Computed values

Cr<sub>In</sub> in zinc-blende InP (space group F-43m, cubic) (neutral, 3 unpaired electrons, 1e20 defects/cm³) was studied in r²SCAN + T-matrix and Boltzmann transport (remark: this method missed its lab check; leaves out scattering by the defect's spin or reorientation; rough, as its electronic state depends on the k-points), where its relative lowering of the 300 K lattice thermal conductivity equals 81 % and its additional thermal resistivity at room temperature equals 67 m K/kW.
Within PBEsol (partly with r²SCAN force constants) + T-matrix and Boltzmann transport, W on Ga's site in wurtzite GaN (space group P63mc) (charge +1, 2 unpaired electrons, no free-carrier scattering, 1e20 defects/cm³, averaged over directions) (remark: the same calculation in r2SCAN missed its lab check on dopants that give free carriers; the defect's scattering is probably a little low; leaves out scattering by the defect's spin or reorientation; from a small supercell, whose images affect the defect strongly) is found to have a relative lowering of the 300 K lattice thermal conductivity of 61 % and an additional thermal resistivity at room temperature of 7.0 m K/kW.
La<sub>Al</sub> in cubic AlSb (neutral, La relaxed off the site, like an interstitial beside a vacancy, 1e20 defects/cm³) was studied in r²SCAN + T-matrix and Boltzmann transport (remark: this method missed its lab check; rough, as an atom is too loosely held to be harmonic), where its relative lowering of the 300 K lattice thermal conductivity equals 78 % and its additional thermal resistivity at room temperature equals 58 m K/kW.
Te<sub>Si</sub> in diamond cubic Si (space group Fd-3m, cubic) (neutral, 1e20 defects/cm³) was studied in HSE06 (partly with r²SCAN force constants) + T-matrix and Boltzmann transport (remark: the same calculation in r2SCAN missed its lab check; rough, as its electronic state depends on the k-points; the force constants are rough), where its relative lowering of the 300 K lattice thermal conductivity equals 66 % and its additional thermal resistivity at room temperature equals 11 m K/kW.
Within r²SCAN + T-matrix and Boltzmann transport, As on Zn's site in zinc-blende ZnSe (space group F-43m) (charge +1, no free-carrier scattering, 1e20 defects/cm³) (remark: this method missed its lab check on dopants that give free carriers; the defect's scattering is probably a little low) is found to have a relative lowering of the 300 K lattice thermal conductivity of 40 % and an additional thermal resistivity at room temperature of 37 m K/kW.
Within HSE06 (partly with r²SCAN force constants) + T-matrix and Boltzmann transport, Fe<sub>i</sub> in α-Al<sub>2</sub>O<sub>3</sub> (space group R-3c, rhombohedral) (neutral, 2 unpaired electrons, 1e20 defects/cm³, averaged over directions) (remark: the same calculation in r2SCAN missed its lab check; leaves out scattering by the defect's spin or reorientation; may not be converged in the phonon mesh) is found to have a relative lowering of the 300 K lattice thermal conductivity of 32 % and an additional thermal resistivity at room temperature of 12 m K/kW.